First-principles data

Task: estimate the r²SCAN result for monoclinic CdInO(AsO₄) (space group C2/c, monoclinic).
Answer: ΔHf -1.54 eV atom⁻¹

Q: What does r²SCAN+rVV10 give for orthorhombic Cu₂HgSnTe₂S₂ (space group Fmm2, orthorhombic)?
A: The ε1 at 633 nm is 9.3 and the imaginary relative permittivity (2nk) at 633 nm is 6.0.

Task: estimate the r²SCAN result for tetragonal AgZnPO₄ (silver zinc phosphate) (space group I4̄, tetragonal).
Answer: shear elastic modulus 17.3 GPa, Young's modulus E 48.5 GPa, lateral contraction ratio ν 0.40, calculated density 4.49 g cm⁻³, B 81.4 GPa and universal anisotropy index (5G_V/GR + KV/KR − 6) 0.48

Q: What does r²SCAN give for cubic Sr₂Ca₆P (space group Fm3̄m, cubic)?
A: The mean Bader effective charge QB of Sr is 0.76 e and the mean Bader effective charge QB of P is -2.39 e.